## an O vacancy near the interface of amorphous HfO2 on amorphous Al2O3, 4.1 Å into the amorphous Al2O3 from interface 1, at a site bonded to 3 Al, Fermi level at the VBM of amorphous HfO2, against O2 molecules
HISS results
remark: one site in one model; not converged with the cell's size; not checked against measurements
formation energy of the defect with charge q = +1: 2.86 eV

## hydroxylated alpha-phase Al2O3 (0001) with 15.3 × 10¹⁴ bridging OH groups per cm², O atom (in a molecule with no bond to the surface; bonded to C and Si; one of 3 alike) of intact adsorbed (3-aminopropyl)triethoxysilane, coverage 0.73 per nm²
PBEsol ΔSCF on r²SCAN+rVV10 geometries results
remark: its lab check passed, but had no case like this
O 1s core-level binding energy (CLBE, from the surface's pre-adsorption vacuum level, aligned to one measured peak): 537.24 eV
ΔBE(O 1s) vs. the substrate peak: 2.90 eV

## MgZnSe2 (P-4m2), interstitial Mn, an ordered alloy
HSE results
remark: a lower state may be missing; less sure for a partly filled d or f shell; the host's gap may be too narrow; this method missed its lab check
(+2/+1) thermodynamic transition level above the valence band edge: 2.15 eV
(+2/+1) thermodynamic transition level below the conduction band edge: 0.79 eV

## reaction Co(iPr-amd)2* → Co(CH3CH(CH3)NC(CH3)NC(CH3)CH3)(iPr-amd)* + H* on Co/Si-terminated CoSi(100) precovered with 3.8 I per nm², 1.56 nm² cell, iPr-amd: N,N'-diisopropylacetamidinate
harmonic transition-state theory on RPBE//rev-vdW-DF2 results
remark: the program warned about an electronic state; the search may have missed a lower arrangement of the layer; may be too fast, as any rise to the separated fragments isn't counted; may be bound too weakly, as this method favours another spin; the reactant is unbound in this method, so this means little
log₁₀ of the forward rate constant k_f (s⁻¹) at 200 °C: -4.0
log₁₀ of the forward rate constant k_f (s⁻¹) at 300 °C: -1.2
log₁₀ of the forward rate constant k_f (s⁻¹) at 400 °C: 0.8

## saddle point for N migration into the Si-terminated (111) surface of NiSi2, the most weakly bound atom of an adsorbed layer of 5.9 N atoms/nm² (3 per cell), with the others left on the surface, between its most stable site up to 2.58 Å deep and that 2.58 to 5.16 Å deep
rev-vdW-DF2 results
remark: the layer reconstructs the surface, and other reconstructions may be lower; a whole plane shifted sideways, so it may depend on the slab's size
largest shift in a host atom's position caused by all nitrogen atoms in the cell: 1.77 Å
N-induced host strain energy (supercell total for all N atoms): 3.98 eV

## cluster of 5 Zn atoms on α-cristobalite SiO2(101) terminated by 2.4 OSi(CH3)3 and 2.4 OH groups per square nanometer, lowest form found, unreacted with the surface
rev-vdW-DF2 results
remark: the same calculation in r2SCAN+rVV10 missed its lab check; an atom lies within the surface
E/atom above the bulk metal: 0.84 eV
mean adsorption energy per atom relative to free atoms (positive = exothermic): 0.26 eV
binding energy relative to separate adsorbed clusters of 3 and 2 atoms (positive if bound): 0.47 eV

## zinc blende ZnO with Li on 25% of the cation sites and Ga on 25% of the cation sites, stress-free, one quasi-random Zn24Li12Ga12O48 cell
r²SCAN results
remark: not checked against measurements
cell length a: 4.493 Å

## substitutional Rh (Si site, 2.6 Å deep) in Si-terminated RhSi(011) (MnP prototype), axes b < a < c
RPBE on rescaled rev-vdW-DF2 geometries results
remark: the same calculation in rev-vdW-DF2 missed its lab check on pure metals
ΔE_sub (Rh from Rh(s), Si to Si(s)): 2.98 eV
ΔE_seg (this site minus the equivalent site at 4.2 Å depth): -0.23 eV

## clean wurtzite ZnO(10-10), ordered monolayer of the phosphonic acid C6H6F9O3P (R-PO(OH)2 → RPO3H* + H*, R = 1H,1H,2H,2H-perfluorohexyl, H* on a surface anion)
BEEF-vdW on rev-vdW-DF2 geometries results
remark: this kind of calculation missed its lab check
packing density with the lowest energy per molecule among 1.99, 2.39 and 2.98: 2.98 molecules/nm²

## rock-salt magnesium oxide, carbon incorporated on the oxygen sublattice (C(O)), net spin 1 μB at charge +3 and 2 μB at charge +2, in a metastable form at charge +3
HSE06 + one-dimensional multiphonon theory results
remark: it has rearranged away from the named sites; one charge is never the lowest (negative U); one vibration describes it poorly; the repulsion is overstated; such values missed their lab check badly, and real capture can be far faster
σ_p (direct multiphonon, 300 K, q = +2): 6.4e-23 cm²
σ_p (direct multiphonon, 150 K, q = +2): 1.1e-24 cm²
σ_p (direct multiphonon, 450 K, q = +2): 4.6e-22 cm²
direct multiphonon hole capture coefficient at 300 K for the defect in charge state +2: 5e-16 cm³/s
thermal activation energy of σ_p near 300 K, hole capture by the defect in charge state +2: 0.14 eV

## EtOH adsorbed on Si(100)-(2×1), with one Br on each dimer atom, coverage 0.85 per nm², intact
HSE06-D3//r²SCAN+rVV10 results
remark: not checked against measurements
E_ad (negative values indicate attraction to the surface): -0.28 eV

## gaseous OsF5, name: osmium pentafluoride
CCSD(T)//ωB97X-D3(BJ) results
remark: not checked against measurements
adiabatic IE: 11.29 eV
EA_vert: 3.60 eV
electron affinity E(optimized neutral) − E(optimized anion): 4.23 eV
first VDE of the corresponding monoanion: 4.98 eV

## ferroelectric Pca2_1 Hf0.5Zr0.5O2(001) film sandwiched between Nb-terminated NbN(111) electrodes under short-circuit conditions, 8 cation planes thick, ordered alloy, rock-salt NbN strained to fit the film, abrupt single-domain model, polarization counted from cubic fluorite
PBEsol with a finer k-mesh on r²SCAN+rVV10 geometries results
remark: the same calculation in HSE06 missed its lab check; an electrode reconstructed; a band edge may be pinned at the Fermi level; electrons in the film probably pin an interface's barrier
E_C − E_F at the interface that the polarisation points towards: 0.34 eV

## ordered AlSb0.125As0.875 (F-43m), lithium interstitial (Li(i)), an ordered alloy
r²SCAN with HSE06 band edges results
remark: a lower state may be missing
highest stable charge state: 1 e
lowest stable charge state q: 0.00 e

## freestanding HfO2 membrane with (101) faces and 8 cation layers, derived from the polar oIII polymorph (Pca2_1), polar axis c, with 3 HCl taken up on each face per 36 Å² cell
one-shot HSE06 on r²SCAN+rVV10 orbitals and geometries results
remark: not checked against measurements; it may have no barrier to the lower form; sensitive to the arrangement of H; only metastable; the k-mesh can miss a band edge
ionization potential E_vac − E_VBM at the positively polarized surface: 7.54 eV
ionization potential of the negatively polarized surface: 8.13 eV
electron affinity of the positive polar surface: 3.59 eV
electron affinity E_vac − E_C on the side with negative bound polarization charge: 4.19 eV
calculated energy band gap (counting any surface states): 3.9 eV

## amorphous Ga-Zn oxide (Ga:Zn = 2:1), Zn atom (neighbours O at 1.91, 2.00 and 2.02 Å; nearest metal Ga at 2.70 Å; 3.17 Å from the defect) at an O vacancy holding one H (charge 0; as H on metal; the missing O was bonded to 2 Ga and 1 Zn; nearest metals Ga at 1.8 Å, Zn at 2.0 Å, Ga at 2.4 Å, Ga at 2.6 Å and Zn at 3.2 Å)
LAK on r²SCAN geometries results
remark: not checked against measurements; a learned potential made the glass; it may ionize in a larger cell; the isotropic part lacks core polarization; this form is never the stable one in HSE06
⁶⁷Zn isotropic hyperfine parameter A_iso: 145 MHz
⁶⁷Zn hyperfine principal value (smallest in magnitude): 133 MHz
⁶⁷Zn hyperfine coupling A_yy (intermediate-magnitude principal value): 137 MHz
principal ⁶⁷Zn hyperfine coupling constant of largest magnitude: 163 MHz

## gaseous ZnCl(StBu), name: (tert-butanethiolato)chlorozinc
binary-encounter-Bethe (BEB) theory on Hartree-Fock orbitals with an ωB97M-V threshold results
remark: this method missed its lab check
maximum of the total ionization cross section σ_ion(E) for electron collisions: 19.4 Å²

## HfN (hafnium nitride) (Fm-3m), indium diffusing by the vacancy mechanism, on N's site, paired with a vacancy of N
RPBE on r²SCAN geometries results
remark: the same calculation in r2SCAN missed its lab check
activation energy of diffusion at a fixed vacancy concentration: 2.54 eV

## amorphous oxide of In and Zn in the atomic ratio 1:3, O atom (bonded to 3 In and 1 Zn; 3.44 Å from the defect) at an O vacancy with one H 3.4 Å away (charge -1; as H on metal; the missing O was bonded to 3 In and 1 Zn; the metals nearest to the vacant site are In at 1.7 Å, Zn at 2.0 Å, Zn at 2.2 Å, Zn at 2.7 Å and Zn at 3.0 Å)
r²SCAN results
remark: such values missed their lab check; a learned potential made the glass; it may ionize in a larger cell; metals trap two of the electrons, and in HSE06 such forms are almost never as stable as charge +1
NQCC C_Q for ¹⁷O: -1.86 MHz
EFG tensor asymmetry: 0.28

## amorphous In-Ga-Zn oxide (In:Ga:Zn = 1:1:4), In atom (bonded to 5 O; 3.03 Å from the defect) at an O vacancy holding one H (charge +1; as H on metal; the missing O was bonded to 1 In and 2 Zn; nearest metals Zn at 1.7 Å, Zn at 1.7 Å, Zn at 2.8 Å, In at 3.0 Å and In at 3.3 Å)
LAK on r²SCAN geometries results
remark: such values missed their lab check, which had only other elements; a learned potential made the glass; includes a lasting rearrangement of the glass
¹¹⁵In NMR quadrupolar coupling parameter C_Q: 227 MHz

## hexagonal La2O3 (P-3m1), interstitial O next to interstitial O, charge -2, at a 6-fold site of O, C1 symmetry, local vibrational mode: the 3rd highest of 6
PBEsol at r²SCAN's lattice results
remark: its lab check passed, but had no case like this; may lie within the host's longitudinal optical band
vibrational wavenumber in the harmonic approximation using a cell with 70 sites and a single k point: 575 cm^-1

## IrO(hfac) on Ir(100), hfac: hexafluoroacetylacetonate
r²SCAN+rVV10//rev-vdW-DF2 results
remark: the same calculation in rev-vdW-DF2 missed its lab check
ΔE_form, energy zero set by solid Ir and H2O, CH4, HF and H2 gases: 9.48 eV

## interstitial hydrogen in amorphous indium tungsten oxide (In:W = 5:1), 165-atom sample no. 2, Fermi level at the conduction band minimum, against ½H2
r²SCAN results
remark: a learned potential made the glass; the activation energy is too high, to judge by measurements on In-Ga-Zn oxides
sum of the lowest formation energy and the long-range migration barrier, charge +1: 0.49 eV

## 4H-SiC(11-20), clean before adsorbing 7.5 Cl nm⁻², 1.07 nm² cell
HSE06//r²SCAN+rVV10 results
remark: r2SCAN+rVV10 missed its lab check on level shifts
modification-induced vacuum level shift, measured against the potential deep inside the slab: 0.66 eV

## α-AlF3(01-12) plus one AlF3 unit, ligand transfer F* + TiCl4 → Cl* + TiFCl3, which hands Cl to the added Al atom (originally bonded to 5 F; already with 2 Cl in place of as many F), 1.92 nm² cell
r²SCAN+rVV10 results
remark: not checked against measurements
energy of adsorption before the reaction step (negative if bound): -1.68 eV

## gaseous (CF3)2CO, name: hexafluoroacetone
binary-encounter-Bethe (BEB) theory on G0W0 levels//ωB97X-D3(BJ) results
remark: not checked against measurements
ionization rate constant K_iz for Maxwellian electrons at T_e = 2 eV: 3e-17 m³/s
ionization rate constant K_iz for Maxwellian electrons at T_e = 3 eV: 4.6e-16 m³/s
ionization rate constant K_iz for Maxwellian electrons at T_e = 5 eV: 5.4e-15 m³/s
ionization rate constant K_iz for Maxwellian electrons at T_e = 10 eV: 4.6e-14 m³/s

## bare θ-TaN(0001), Ta termination, ordered monolayer of the phosphonic acid C8H19O3P (R-PO(OH)2 → RPO3H* + ½ H2, R = octyl), 3.84 molecules per nm², 2 per cell
optB88-vdW on rev-vdW-DF2 geometries results
remark: this kind of calculation missed its lab check; such changes were mostly too negative; noisy by about 0.05 eV; a head's P has sunk onto the metal, so it's no plain phosphonate; a packing that reacted further is lower, so the layer may not last; a proton has passed between the heads, so the equation gives their average form
change in work function after coating (Δφ): -2.11 eV

## GaSb (gallium antimonide) (F-43m), C_Sb at the Sb core of the 90° Shockley partial dislocation, Burgers vector 1/6⟨112⟩, line along ⟨110⟩, glide plane (111), core structure: glide set, with the double-period reconstruction, one defect per 17.3 Å of line
dielectric-dependent r²SCAN hybrid on r²SCAN geometries results
remark: the same calculation in r2SCAN missed its lab check in Si; includes the potential of a charged line, which depends on the cell; an electronic state is unsure
dislocation binding energy of the defect with charge -1, positive if attractive: 0.97 eV

## bare W(110), ordered monolayer of the phosphonic acid C18H39O3P (R-PO(OH)2 → RPO3H* + ½ H2, R = octadecyl), 4.72 molecules per nm², 1 per cell
rev-vdW-DF2 results
remark: this kind of calculation missed its lab check; such tilts were far too large
polar angle of the tail axis measured from the substrate normal: 34 °

## gas-phase conversion of SiCl4 to SiCl3NHN(CH3)2 via protonolysis by (CH3)2NNH2 with release of HCl
PBE0-D3(BJ)//ωB97X-D3(BJ) results
remark: the same calculation in ωB97M-V missed its lab check on activation energies
activation enthalpy at 298 K relative to the separated reactants on the singlet surface: 60.5 kJ/mol

## cluster of 6 bismuth atoms on the otherwise adsorbate-free (110) face of rutile TiO2, lowest form found, unreacted with the surface
rev-vdW-DF2 results
remark: the same calculation in r2SCAN+rVV10 missed its lab check; depends on the slab's thickness
energy released per atom when isolated adatoms aggregate into the cluster (positive if exothermic): 1.39 eV
adatom detachment energy (one atom, final state an isolated adatom): 1.22 eV
mean adsorption energy per atom relative to free atoms (positive = exothermic): 2.49 eV
binding energy relative to separate adsorbed clusters of 4 and 2 atoms (positive if bound): 1.26 eV
binding energy relative to separate adsorbed clusters of 3 and 3 atoms (positive if bound): 0.78 eV

## a-InGaZnO (In:Ga:Zn = 1:1:2), In atom (bonded to 6 O; 3.74 Å from the defect) at an O vacancy holding two H (charge +2; as one H on metal and a hydroxyl; the missing O was bonded to 1 In, 1 Ga and 2 Zn; nearest metals Zn at 2.0 Å, Zn at 2.0 Å, In at 2.2 Å, Ga at 2.4 Å and Zn at 3.4 Å)
r²SCAN results
remark: not checked against measurements; a learned potential made the glass; without the cell's charged background, about 0.2 eV higher per unit of positive charge; with the core hole its sign may differ
In 1s binding energy shift in the initial-state approximation, relative to the In mean in the pristine film: 0.19 eV
In 1s binding energy shift in the initial-state approximation, relative to the same atom without the defect: 0.34 eV